Simulation summary

We ran DFT-r2SCAN on Ba2Sr2ZnHgBi4 (space group Cm) and found that its average bond length from Zn to its 6 closest atoms is 3.085 Å and its average bond length from Hg to its 6 closest atoms is 3.173 Å.